Computed values

MnFe6Ga in P-6m2 by DFT-LDA (remark: doubtful) → magnetic moment 0.71 μ_B/atom
Mn6GeGa in Amm2 by r2SCAN meta-GGA → magnetic moment 1.51 μ_B/atom
NbV₄Mn₅(110) surface in P4/mmm, d_slab = 8.1 Å by r2SCAN meta-GGA (remark: doubtful) → magnetic moment 0.39 μ_B/atom
Ru₄FeGa₅(110) surface in P4/mmm, d_slab = 4.2 Å by r2SCAN meta-GGA → magnetic moment 0.75 μ_B/atom
V₂CrRh₅ in Amm2 by optB86b-vdW (remark: not the ground state) → magnetic moment 0.26 μ_B/atom
Nb4VSn2 in R-3m, (0001) surface, 13.1 Å film by DFT (PBEsol) → magnetic moment 0.00 μ_B/atom
Ni₈Sb in I4/mmm by HSE12s → magnetic moment 0.73 μ_B/atom
NdSBr in P21/c by DFT (PBEsol) → magnetic moment 1.00 μ_B/atom
La₂FeAlC in P4/mmm by DFT (PBEsol) → magnetic moment 0.06 μ_B/atom
CrIr₂(10-10) surface in P-62m, d_slab = 12.4 Å by BLYP → magnetic moment 0.24 μ_B/atom
Ni₄Pd in Immm by HSE06 hybrid DFT (remark: doubtful: the cell isn't fully relaxed) → magnetic moment 0.74 μ_B/atom
Mn₂As, (110) slab, ~8 Å thick, outermost Mn replaced by Co by optPBE-vdW (remark: doubtful) → magnetic moment 0.59 μ_B/atom